Al3GaO6 (Cm), -4.5% biaxial strain in the (010) plane by PET-MAD-S 1.6 (machine-learned potential) => lowest optical phonon frequency at Γ (imaginary shown as negative) 161.3 cm^-1
NiCo<sub>2</sub>Fe (P4mm) by PET-OMat-S (machine-learned potential) => bulk modulus 165 GPa
rock-salt strontium selenide by PBEsol => m<sub>e</sub>* 0.37 mₑ
NbTiN<sub>2</sub> (P4/mmm), (001) in-plane biaxial strain of -1.5% by PBE => cell volume per atom 10 Å³/atom